Calculated properties

Compound, Case, Theory, Remark, Result
Pb + Bi system (two neutral atoms in free space), "lowest electronic state found, classical scattering by the repulsive part of the potential, by centre-of-mass energy", scalar-relativistic CCSD(T), not checked against measurements, diffusion cross-section Q⁽¹⁾ at E = 100 eV 6.45 Å²; diffusion cross-section Q⁽¹⁾ at E = 300 eV 4.34 Å²
Al + Ar system (two neutral atoms in free space), "lowest electronic state found, classical scattering by the repulsive part of the potential, by centre-of-mass energy", scalar-relativistic LDA, not checked against measurements, diffusion cross-section Q⁽¹⁾ at E = 100 eV 3.24 Å²; diffusion cross-section Q⁽¹⁾ at E = 300 eV 1.65 Å²; diffusion cross-section Q⁽¹⁾ at E = 1000 eV 0.732 Å²; diffusion cross-section Q⁽¹⁾ at E = 3000 eV 0.304 Å²
Rb + Tc system (two neutral atoms in free space), "lowest electronic state found, classical scattering by the repulsive part of the potential, by centre-of-mass energy", scalar-relativistic LDA, not checked against measurements, diffusion cross-section Q⁽¹⁾ at E = 100 eV 4.71 Å²; diffusion cross-section Q⁽¹⁾ at E = 300 eV 3.02 Å²; diffusion cross-section Q⁽¹⁾ at E = 1000 eV 1.65 Å²; diffusion cross-section Q⁽¹⁾ at E = 3000 eV 0.860 Å²
an isolated pair of neutral Sr and Ag atoms, "lowest electronic state found, classical scattering by the repulsive part of the potential, by centre-of-mass energy", scalar-relativistic MP2, not checked against measurements, diffusion cross-section Q⁽¹⁾ at E = 100 eV 4.82 Å²; diffusion cross-section Q⁽¹⁾ at E = 300 eV 3.09 Å²; diffusion cross-section Q⁽¹⁾ at E = 1000 eV 1.77 Å²; diffusion cross-section Q⁽¹⁾ at E = 3000 eV 0.928 Å²
an isolated pair of neutral He and Mo atoms, "lowest electronic state found, classical scattering by the repulsive part of the potential, by centre-of-mass energy", scalar-relativistic r²SCAN, not checked against measurements, diffusion cross-section Q⁽¹⁾ at E = 100 eV 1.61 Å²; diffusion cross-section Q⁽¹⁾ at E = 300 eV 0.813 Å²; diffusion cross-section Q⁽¹⁾ at E = 1000 eV 0.325 Å²; diffusion cross-section Q⁽¹⁾ at E = 3000 eV 0.113 Å²
Ni + Cd system (two neutral atoms in free space), "lowest electronic state found, classical scattering by the repulsive part of the potential, by centre-of-mass energy", scalar-relativistic MP2, "not checked against measurements; less sure, as one determinant describes the pair poorly; far from CCSD(T), as second order isn't enough", diffusion cross-section Q⁽¹⁾ at E = 100 eV 4.31 Å²; diffusion cross-section Q⁽¹⁾ at E = 300 eV 2.69 Å²
Sc + Br system (two neutral atoms in free space), "lowest electronic state found, classical scattering by the repulsive part of the potential, by centre-of-mass energy", scalar-relativistic CCSD(T), "not checked against measurements; less sure, as one determinant describes the pair poorly", diffusion cross-section Q⁽¹⁾ at E = 100 eV 4.16 Å²; diffusion cross-section Q⁽¹⁾ at E = 300 eV 2.46 Å²; diffusion cross-section Q⁽¹⁾ at E = 1000 eV 1.20 Å²; diffusion cross-section Q⁽¹⁾ at E = 3000 eV 0.587 Å²
Na + Ru system (two neutral atoms in free space), "lowest electronic state found, classical scattering by the repulsive part of the potential, by centre-of-mass energy", scalar-relativistic r²SCAN, not checked against measurements, diffusion cross-section Q⁽¹⁾ at E = 100 eV 3.39 Å²; diffusion cross-section Q⁽¹⁾ at E = 300 eV 1.96 Å²; diffusion cross-section Q⁽¹⁾ at E = 1000 eV 0.970 Å²; diffusion cross-section Q⁽¹⁾ at E = 3000 eV 0.459 Å²
an isolated pair of neutral Zn and Ba atoms, "lowest electronic state found, classical scattering by the repulsive part of the potential, by centre-of-mass energy", scalar-relativistic ωB97M-V, not checked against measurements, diffusion cross-section Q⁽¹⁾ at E = 100 eV 4.68 Å²; diffusion cross-section Q⁽¹⁾ at E = 300 eV 2.90 Å²; diffusion cross-section Q⁽¹⁾ at E = 1000 eV 1.63 Å²; diffusion cross-section Q⁽¹⁾ at E = 3000 eV 0.863 Å²
Ne + Rb system (two neutral atoms in free space), "lowest electronic state found, classical scattering by the repulsive part of the potential, by centre-of-mass energy", scalar-relativistic CCSD(T), not checked against measurements, diffusion cross-section Q⁽¹⁾ at E = 100 eV 3.13 Å²; diffusion cross-section Q⁽¹⁾ at E = 300 eV 1.78 Å²; diffusion cross-section Q⁽¹⁾ at E = 1000 eV 0.871 Å²; diffusion cross-section Q⁽¹⁾ at E = 3000 eV 0.390 Å²
Br + Cd system (two neutral atoms in free space), "lowest electronic state found, classical scattering by the repulsive part of the potential, by centre-of-mass energy", scalar-relativistic PBE0, not checked against measurements, diffusion cross-section Q⁽¹⁾ at E = 100 eV 4.72 Å²; diffusion cross-section Q⁽¹⁾ at E = 300 eV 3.03 Å²; diffusion cross-section Q⁽¹⁾ at E = 1000 eV 1.71 Å²; diffusion cross-section Q⁽¹⁾ at E = 3000 eV 0.888 Å²
Cu + Rb system (two neutral atoms in free space), "lowest electronic state found, classical scattering by the repulsive part of the potential, by centre-of-mass energy", scalar-relativistic ωB97M-V, not checked against measurements, diffusion cross-section Q⁽¹⁾ at E = 100 eV 3.83 Å²; diffusion cross-section Q⁽¹⁾ at E = 300 eV 2.40 Å²; diffusion cross-section Q⁽¹⁾ at E = 1000 eV 1.36 Å²; diffusion cross-section Q⁽¹⁾ at E = 3000 eV 0.706 Å²